Computed values

* trimethylsilylated α-cristobalite SiO<sub>2</sub>(101) (2.4 OSiMe3/nm², 2.4 OH/nm²), Si atom (in a molecule with no bond to the surface; bonded to 3 O and C) of intact adsorbed SiPh(OMe)3, coverage 0.61 per nm²: HSE06 ΔSCF on r2SCAN+rVV10 geometries (remark: its lab check passed, but had no case like this; one of several forms of this termination) BE(Si 2p3/2) relative to E<sub>vac</sub> of the surface prior to adsorption (single-line experimental calibration) 107.03 eV, Si 2p3/2 core-level shift with respect to the substrate line -0.84 eV
* Si(100)-(2×1), with one F on each dimer atom, Si atom (in H2ISi; bonded to 2 H and I, and to F of the surface) of reacted SiH2I2 (split into FH2ISi (with F from the slab, with no bond to the surface) and I (on Si)), coverage 0.85 per nm²: r2SCAN ΔSCF on r2SCAN+rVV10 geometries (remark: its lab check passed, but had no case like this; other products may be lower) BE(Si 2p3/2) relative to E<sub>vac</sub> of the surface prior to adsorption (single-line experimental calibration) 107.94 eV, Si 2p3/2 core-level shift with respect to the substrate line 2.40 eV, initial-state contribution to the Si 2p3/2 core-level shift relative to the substrate peak 0.48 eV, final-state contribution to the Si 2p3/2 core-level shift relative to the substrate peak 1.92 eV
* clean C54 TiSi<sub>2</sub>(001) surface, surface Si atom (bonded to 2 Si and 3 Ti, and to S of the adsorbate; 0.1 Å below the adsorbate-free surface's top heavy atom) beside reacted SOCl2 (split into S (on Si and Ti), O (on Si and Ti) and 2 × Cl (on Ti)), coverage 0.64 per nm²: RPBE ΔSCF on r2SCAN+rVV10 geometries (remark: its lab check passed, but had no case like this; the thin slab distorts; the surface is metastable, as it has a lower form; other products may be lower) binding energy of the Si 2p3/2 photoemission line (zero at the Fermi level, calibrated using one measured line) 99.71 eV, Si 2p3/2 core-level shift with respect to the substrate line 0.64 eV
* bare β-Si3N4(0001), surface Si atom (bonded to 3 N, and to I of the adsorbate; 0.4 Å below the adsorbate-free surface's top heavy atom; one of 2 alike) beside intact adsorbed SiH2I2, coverage 0.67 per nm²: PBEsol ΔSCF on r2SCAN+rVV10 geometries (remark: its lab check passed, but had no case like this; the surface is metastable, as it has a lower form; at best metastable, as a reacted form is lower) BE(Si 2p3/2) relative to E<sub>vac</sub> of the surface prior to adsorption (single-line experimental calibration) 106.81 eV, Si 2p3/2 core-level shift with respect to the substrate line 0.09 eV
* fluorinated wurtzite ZnO(10-10), with 11.9 F per nm², Si atom (bonded to 3 C and Cl) of intact adsorbed SiMe3Cl, coverage 0.75 per nm²: PBEsol ΔSCF on r2SCAN+rVV10 geometries (remark: its lab check passed, but had no case like this; the surface is metastable, as it has a lower form; at best metastable, as a reacted form is lower; a bond of the surface opens) BE(Si 2p3/2) relative to E<sub>vac</sub> of the surface prior to adsorption (single-line experimental calibration) 107.65 eV
* pristine (-111) facet of m-HfO<sub>2</sub>, Si atom (in C3H9OSi; bonded to O and 3 C) of reacted SiMe3(OH) (split into C3H9OSi (on Hf) and H (on O)), coverage 0.76 per nm²: r2SCAN ΔSCF on r2SCAN+rVV10 geometries (remark: its lab check passed, but had no case like this; other products may be lower) BE(Si 2p3/2) relative to E<sub>vac</sub> of the surface prior to adsorption (single-line experimental calibration) 105.43 eV
* pristine platinum (111) substrate, Si atom (in C6H14NSi; bonded to N, and to 3 Pt of the surface) of reacted SiH3(NiPr2) (split into C6H14NSi (on Pt) and 3 × H (on Pt)), coverage 0.94 per nm²: PBEsol ΔSCF on r2SCAN+rVV10 geometries (remark: its lab check passed, but had no case like this; other products may be lower) binding energy of the Si 2p3/2 photoemission line (zero at the Fermi level, calibrated using one measured line) 99.83 eV